Task: estimate the r²SCAN+U result for Hf3V4O16 (P-1, no. 2).
Answer: compression modulus 142 GPa

Task: estimate the r2SCAN result for Ta5C4 (I4/m, no. 87).
Answer: compression modulus 293 GPa